First-principles data

| formula | functional | remark | reaction energy E_rxn, non-interacting separate adsorbates [eV] |
|---|---|---|---|
| elementary step CH3CCHC* + * → CH2CCHC* + H* on Ru(10-11) | RPBE//rev-vdW-DF2 | not checked against measurements | -0.15 |